formula & space group & case & functional & result & experimental value \\
\hline
TaIr$_2$ & Pnma & ISPIN = 1 & r²SCAN & density ρ 20.47 g/cm3; atomization energy per atom 8.08 eV/atom; DOS(E$_F$) 0.476 per eV per atom & - \\
BaSrBiScO6 & R3 & - & r²SCAN & density ρ 6.67 g/cm3; atomization energy per atom 5.38 eV/atom & - \\
zinc metasilicate ilmenite & - & - & r²SCAN & density ρ 5.24 g/cm3; decomposition energy (negative if stable) 115 meV per atom; atomization energy per atom 5.31 eV/atom & density = 5.253 g/cm³ (ilmenite, X-ray density, powder X-ray diffraction) \\
Al$_4$SiC$_4$ & P6$_3$mc & - & r²SCAN & density ρ 3.03 g/cm3; decomposition energy (negative if stable) 149 meV per atom; atomization energy per atom 5.59 eV/atom & density = 3.03 g/cm³ (hexagonal) \\
MnAl (manganese aluminum) & Pnma & - & r²SCAN & density ρ 4.87 g/cm3; decomposition energy (negative if stable) 44 meV per atom; atomization energy per atom 3.69 eV/atom; DOS(E$_F$) 0.42 per eV per atom & MnAl (τ (L1_0), P4/mmm): density = 5.2 g/cm³ \\
CaMgW2N4 & P-3m1 & - & r²SCAN+rVV10 & density ρ 9.78 g/cm3; decomposition energy (negative if stable) 12 meV per atom; atomization energy per atom 6.14 eV/atom & - \\
V$_3$Be$_2$Si & Cmcm & - & r²SCAN & density ρ 4.81 g/cm3; decomposition energy (negative if stable) 137 meV per atom; atomization energy per atom 4.68 eV/atom; DOS(E$_F$) 0.50 per eV per atom & - \\
Zr$_{10}$ON$_{10}$ & R3m & - & r²SCAN & density ρ 6.98 g/cm3; decomposition energy (negative if stable) 61 meV per atom; atomization energy per atom 7.12 eV/atom; DOS(E$_F$) 0.20 per eV per atom & - \\
Sc7In3S12 & P-1 & - & PBEsol & density ρ 3.75 g/cm3; decomposition energy (negative if stable) 15 meV per atom & - \\
Rb$_2$PtGe$_2$ & P$\bar{1}$ & - & r²SCAN+rVV10 & density ρ 5.86 g/cm3; decomposition energy (negative if stable) 98 meV per atom; atomization energy per atom 3.44 eV/atom; DOS(E$_F$) 0.53 per eV per atom & - \\
YMn2Si2 & I4/mmm & - & r²SCAN & density ρ 5.36 g/cm3; decomposition energy (negative if stable) -49 meV per atom; atomization energy per atom 4.61 eV/atom; DOS(E$_F$) 0.38 per eV per atom & density = 5.18 g/cm³ (ThCr2Si2 type, powder, 293 K, from lattice constants, neutron diffraction) \\
Ho$_2$Te$_5$ & Cmcm & - & r²SCAN+rVV10 & density ρ 7.90 g/cm3; decomposition energy (negative if stable) 16 meV per atom; DOS(E$_F$) 0.16 per eV per atom & - \\